Computed values

We ran GGA-PBEsol on the band of the Si-O stretch of OH bonded to Hf and Si (one mode per cell) at the reacting site after the step O-H* + HfBr4 → O-HfBr3* + HBr on (101)-oriented alpha-cristobalite SiO2 with 4.9 Q3 Si-OH surface sites per nm² (supercell cross-section 1.6 nm²) (remark: the product may have lower forms) and found that its mean bond length ⟨r⟩ of the stretching bonds is 1.687 Å.
When H interstitial in amorphous In-Mg-O (In:Mg = 5:1) (site mean) is calculated with HSE06 (remark: a learned potential made the glass; not checked against measurements; in r2SCAN it would probably ionise first at some sites), the min. hopping barrier (single hop), H moving among metals, charge state -1 is 0.69 eV.